Simulation summary

r²SCAN+rVV10 gives bis(ethylcyclopentadienyl)ruthenium adsorbed on Ru(0001), with a full layer of H in fcc hollows (1.01 nm² cell) a shortest hydrogen–ruthenium distance, from the molecule to the surface of 2.82 Å and a net molecular charge in the adsorbed state (Bader partitioning) of 0.06 e.